DFT results

beta-tin nitride, (0001) facet, 5.2 Å thin film
functional: PBE
specific surface energy: 1.56 J/m²

ω-titanium, (10-10) facet, 14.5 Å thin film
functional: WC
remark: doubtful: it includes the strain energy of another functional's geometry
specific surface energy: 2.54 J/m²
experimental value: Ti (P63/mmc): mean surface energy = 1.7 J/m²

wurtzite magnesium telluride (P6_3mc), (10-10) facet, 7.9 Å thin film
functional: PBE
specific surface energy: 0.31 J/m²

ScTaC2 (R-3m), (11-20) facet, 6.4 Å thin film
functional: PBE
specific surface energy: 2.99 J/m²

RuCoAl2 (P4/mmm), (110) surface, 10.3 Å film
functional: PBE
remark: doubtful: it includes the strain energy of another functional's geometry
specific surface energy: 2.17 J/m²

B1 lithium chloride, (0 0 1) facet, 10.1 Å thin film
functional: revTPSS
remark: doubtful: it includes the strain energy of another functional's geometry
specific surface energy: 0.14 J/m²

MnP-type vanadium arsenide, (0 0 1) facet, 9.4 Å thin film
functional: MACE-MPA-0 (machine-learned potential)
specific surface energy: 1.40 J/m²

hexagonal La2O3 (P-3m1), (0001) surface, 18.1 Å film
functional: PET-OMat-S (machine-learned potential)
specific surface energy: 0.65 J/m²

β-NaFeO2-type magnesium silicon nitride, (0 1 0) facet, 6.5 Å thin film
functional: PBE
specific surface energy: 1.91 J/m²

FePdSi2 (P21), (001) surface, 4.7 Å film
functional: optB86b-vdW
remark: doubtful: it includes the strain energy of another functional's geometry
specific surface energy: 1.48 J/m²

CoNiSi (F-43m), (1 1 0) facet, 9.5 Å thin film
functional: PBEsol
remark: doubtful: it includes the strain energy of another functional's geometry
specific surface energy: 2.20 J/m²

ferroelectric lithium tantalate (R3c), (11-20) facet, 7.7 Å thin film
functional: PBEsol
specific surface energy: 1.45 J/m²